HSE06 hybrid DFT gives Cu2Ge2STe3 in No. 160 (remark: doubtful) an electronic density of states near the Fermi level (within about 0.2 eV) of 0.452 states/eV per atom. DFT-LDA predicts that SnGe4 in R3m (at 3 GPa) has an electronic density of states near the Fermi level (within about 0.2 eV) of 0.035 states/eV per atom.